compound; symmetry; functional; energy separation between the two highest valence bands [eV]
rhombohedral LuScN₂; R3̄m, #166; DFT (r2SCAN); 0.01